Task: estimate the DFT (r2SCAN) result for N interstitial at the (114)[1-10] symmetric tilt GB in C11b WSi<sub>2</sub> (most stable interstitial site, solute coverage of 1 atom per 0.82 nm²) (remark: not checked against measurements).
Answer: energy change on segregation from an interstitial site in bulk WSi<sub>2</sub> (negative if energetically favourable) -2.63 eV

Q: What does DFT (PBEsol) give for interstitial B segregated to the tetragonal WSi<sub>2</sub>(110)/TiN(111) interface with Ti termination of the TiN (areal solute density 1/0.71 nm⁻², commensurate 4:9 surface cells, θ = 0.2°, ε(TiN) = 1.2%, 0.4%) (remark: not checked against measurements; an idealized interface, with no sites tried inside the TiN)?
A: The segregation energy of the most favorable segregation site, with respect to an interstitial site in bulk WSi<sub>2</sub> (negative for binding) is -2.43 eV.